Formula	Space group	Functional	Result
HfAsSb	P4/nmm, no. 129	DFT-PBEsol	elastic stiffness constant C33 186.6 GPa; elastic stiffness constant C44 19.54 GPa; ν_H 0.339; longitudinal acoustic velocity (polycrystalline average) 3.986 km s⁻¹; polycrystalline shear wave velocity 1.965 km s⁻¹; elastic Debye temperature θ_D 236.4 K
Nb2Co2GaBi	I-42d, no. 122	DFT-PBEsol	elastic stiffness constant C33 293.7 GPa; elastic stiffness constant C44 70.92 GPa; Γ-point frequency of the computational cell's topmost phonon branch 288.1 cm^-1; ν_H 0.291; longitudinal acoustic velocity (polycrystalline average) 5.329 km s⁻¹; polycrystalline shear wave velocity 2.895 km s⁻¹
SrMgAg2Si2	P-3m1, no. 164	DFT-HSE06	elastic stiffness constant C33 89.88 GPa; elastic stiffness constant C44 26.83 GPa; ν_H 0.268; longitudinal acoustic velocity (polycrystalline average) 4.659 km s⁻¹; polycrystalline shear wave velocity 2.624 km s⁻¹; elastic Debye temperature θ_D 315.8 K
Ti2NbWN2	P4mm, no. 99	DFT-PBEsol	elastic stiffness constant C33 297.6 GPa; elastic stiffness constant C44 89.99 GPa; directionally averaged bare plasma frequency 4.723 eV; basal-plane Drude plasma energy ħω_p 5.602 eV; c-axis unscreened plasma energy 2.038 eV; product of resistivity and electron mean free path, averaged over directions 8.713 10⁻¹⁶ Ω m²
KNaLiSb	R3m, no. 160	DFT-PBEsol	elastic stiffness constant C33 19.76 GPa; elastic stiffness constant C44 5.52 GPa; ν_H 0.212; longitudinal acoustic velocity (polycrystalline average) 3.335 km s⁻¹; polycrystalline shear wave velocity 2.015 km s⁻¹; elastic Debye temperature θ_D 208.7 K
WPt3In2	P4/mmm, no. 123	DFT-PBEsol	elastic stiffness constant C33 263.4 GPa; elastic stiffness constant C44 38.25 GPa; ν_H 0.390; longitudinal acoustic velocity (polycrystalline average) 3.935 km s⁻¹; polycrystalline shear wave velocity 1.672 km s⁻¹; elastic Debye temperature θ_D 220.8 K
Ti2In	P6_3/mmc, no. 194	DFT-PBEsol	elastic stiffness constant C33 230.3 GPa; elastic stiffness constant C44 50.83 GPa; directionally averaged bare plasma frequency 3.343 eV; basal-plane Drude plasma energy ħω_p 2.465 eV; c-axis unscreened plasma energy 4.623 eV; product of resistivity and electron mean free path, averaged over directions 10.43 10⁻¹⁶ Ω m²
LaNi2Ag3	P6/mmm, no. 191	DFT-PBEsol	elastic stiffness constant C33 196.6 GPa; elastic stiffness constant C44 47.54 GPa; directionally averaged bare plasma frequency 3.505 eV; basal-plane Drude plasma energy ħω_p 3.191 eV; c-axis unscreened plasma energy 4.060 eV; product of resistivity and electron mean free path, averaged over directions 21.53 10⁻¹⁶ Ω m²
SnNbS3Se	P3m1, no. 156	rVV10	elastic stiffness constant C33 43.98 GPa; elastic stiffness constant C44 10.23 GPa; ν_H 0.261
KBSiS4	I-4	DFT-PBEsol	elastic stiffness constant C33 50.27 GPa; elastic stiffness constant C44 4.30 GPa; ν_H 0.379
Sn4S5	I4/m, no. 87	DFT-PBEsol	elastic stiffness constant C33 110.1 GPa; elastic stiffness constant C44 14.43 GPa; ν_H 0.323; longitudinal acoustic velocity (polycrystalline average) 4.073 km s⁻¹; polycrystalline shear wave velocity 2.083 km s⁻¹; elastic Debye temperature θ_D 241.4 K
LaRhSn3	I4mm, no. 107	DFT-PBEsol	elastic stiffness constant C33 130.8 GPa; elastic stiffness constant C44 20.11 GPa; directionally averaged bare plasma frequency 3.423 eV; basal-plane Drude plasma energy ħω_p 3.401 eV; c-axis unscreened plasma energy 3.468 eV; product of resistivity and electron mean free path, averaged over directions 23.73 10⁻¹⁶ Ω m²